Zr at the La position in rhombohedral lanthanum aluminium oxide (R-3c) (μi = μi(pure element) for every species) was studied in rev-vdW-DF2 with HSE06 band edges (remark: not checked against measurements), where its formation energy (EF = Eg/2) equals 1.68 eV and its energetically most favorable charge state, Fermi level halfway between VBM and CBM equals 1 e.